First-principles data

## ZrO₂ in the tetragonal P42/nmc phase with 6.25% gadolinium and 6.25% niobium substitution on the cation sublattice, σ = 0, single SQS configuration, Zr₂₈Gd₂Nb₂O₆₄
r2SCAN+rVV10 results
effective coordination number of Gd: 7.8
mean bond length at Gd sites: 2.337 Å
effective coordination number of Zr: 6.7
mean bond length at Zr sites: 2.154 Å
effective coordination number of Nb: 4.3
mean bond length at Nb sites: 1.923 Å

## amorphous In-Ga oxide (In:Ga = 1:2), O atom (bonded to 1 In and 2 Ga; 3.24 Å from the defect) at interstitial H (charge +1; as a hydroxyl; nearest metals Ga at 2.5 Å, Ga at 2.5 Å, Ga at 2.7 Å, Ga at 3.3 Å and Ga at 3.5 Å)
LAK on r2SCAN geometries results
remark: such values missed their lab check; a learned potential made the glass
¹⁷O quadrupolar coupling constant C_Q: 4.88 MHz

## Al(CH₃)₂BrCl* ⟶ Al(CH₃)₂Cl* + Br* at the Al-terminated (110) facet of γ-phase TiAl
optB88-vdW//rev-vdW-DF2 results
remark: the same calculation in rev-vdW-DF2 missed its lab check
activation energy from the adsorbed reactant: 0.54 eV

## oxygen interstitial defect in a-In-Zn-O, In/Zn = 1/3, at a site where it rests at charge 0 as a peroxide ion, with O bonded to Zn at 1.98 Å, In at 2.18 Å, and O bonded to Zn at 1.94 Å, Zn at 2.08 Å, In at 2.27 Å, Fermi level at the conduction band minimum, against ½O2
HSE06 (relaxed in HSE06) results
remark: a learned potential made the glass; not checked against measurements, and a related check on crystals missed; one site in one model; includes a lasting rearrangement of the glass
E^f (q = 0): 0.89 eV